DFT results

bare amorphous InGaZnO4, surface Ga atom (bonded to 3 O, and to N of the adsorbate; 1.9 Å below the adsorbate-free surface's top heavy atom) beside reacted ZrCp(NMe2)3 (split into C9H17N2Zr (on O and Zn) and C2H6N (on Ga)), coverage 0.86 per nm²
functional: HSE06 ΔSCF on r2SCAN+rVV10 geometries
remark: its lab check passed, but had no case like this; one small patch, and a learned potential made the glass; other products may be lower
Ga 2p3/2 binding energy shift relative to the substrate peak: -0.25 eV